First-principles data

[r2SCAN meta-GGA] lithium magnesium zirconium nitride (Li4MgZr3N6) (R-3m): shear modulus = 124 GPa, Young's modulus = 293 GPa
[r2SCAN meta-GGA] calcium aluminum nitride (Ca3Al22N24) (P-3m1): shear modulus = 117 GPa, Young's modulus = 286 GPa
[r2SCAN meta-GGA] BeAl2Ge2O8 (I41/acd): shear modulus = 120 GPa, Young's modulus = 301 GPa
[r2SCAN meta-GGA] Al3K9H4F14 (P2_1/c): shear modulus = 15 GPa, Young's modulus = 39 GPa
[r2SCAN meta-GGA] Cu5Sb2 (R-3m): shear modulus = 7 GPa, Young's modulus = 21 GPa
[DFT (PBEsol)] tantalum tungsten indium selenide (Ta4W4InSe) (I4mm): shear modulus = 63 GPa, Young's modulus = 167 GPa
[r2SCAN meta-GGA] Kurrol's salt (NaPO3) (P2_1/c): shear modulus = 24 GPa, Young's modulus = 59 GPa
[r2SCAN+rVV10] SiAs2Te4 (P42/m): shear modulus = 5 GPa, Young's modulus = 13 GPa